Calculations on WO3 [No. 129] (ε_biax = -4.5% in the (110) plane) with MACE-MPA-0 (machine-learned potential) (remark: doubtful) yield a lowest optical phonon at the zone centre (negative if imaginary) of -221.0 cm⁻¹.

Calculations on a free-standing 2D crystal of MgP2TiS6 with GGA-PBE (remark: not the ground state) yield an ionization potential of 4.41 eV.

With PET-OMat-S (machine-learned potential), we obtain for Ti8Al4CN3 [No. 164] (ε_biax = +1.5% in the (10-10) plane) an energy relative to the unstrained cell of 5.945 meV/atom and a mean in-plane stress, positive in tension of 4.555 GPa.

Calculations on AgNi2Sb [R-3m] (at 4.5 GPa) with r²SCAN yield a lattice constant a of 4.298 Å, a lattice constant c of 21.69 Å, a density of 9.964 g/cm³ and a mean distance to the nearest neighbour of 2.543 Å.

With r²SCAN, we obtain for CoNiSi2 [No. 4] a density of states within about 0.2 eV of the Fermi level of 0.380 states/eV per atom.

With AM05, we obtain for MnP-type FeAs (remark: not the ground state; doubtful: it includes the strain energy of another functional's geometry) an energy relative to the P63/mmc structure of -110.4 meV/atom.

Calculations on HgPbSTe [No. 160] with PET-OMAD-S (machine-learned potential) yield an elastic constant C11 of 70.78 GPa, an elastic constant C12 of 55.48 GPa, an elastic constant C13 of 39.63 GPa, an elastic constant C33 of 79.05 GPa and an elastic constant C44 of 9.06 GPa.

With CHGNet 0.3.0 (machine-learned potential), we obtain for RuCoCuAl3 [Amm2] (+2.4% uniaxial strain along [100], other dimensions held) an energy relative to the unstrained cell of 4.093 meV/atom and a uniaxial stress, positive in tension of 4.283 GPa.

With r²SCAN, we obtain for CuGa2SnN4 [No. 187] a density of states within about 0.2 eV of the Fermi level of 0.193 states/eV per atom.

With SevenNet-0 (machine-learned potential), we obtain for Ge3ZrTi2O9 [No. 123] (remark: without LO-TO splitting) a top optical phonon of 798 cm⁻¹.

With GGA-PBEsol, we obtain for RbAgI2 [No. 164] (at 3 GPa) a lattice constant a of 4.348 Å, a lattice constant c of 7.834 Å, a density of 5.790 g/cm³, a mean distance to the nearest neighbour of 3.079 Å, a shortest distance from Rb to its first shell of neighbours of 3.438 Å and a longest distance from Rb to its first shell of neighbours of 3.917 Å.

Calculations on ZrNiGe2 [No. 71] with GGA-PBE yield a calculated band gap of 0.00 eV.